Simulation summary

compound, space group, case, functional, result
MgZn4O5, Cm, "neutral O vacancy (site 1 of 5), 30-atom cell, from the pure elements", PBEsol, E_f 3.75 eV
WSBr, "F-43m, cubic", "(001) slab, film thickness 5.0 Å", PW91, calculated minimum direct band gap 0.265 eV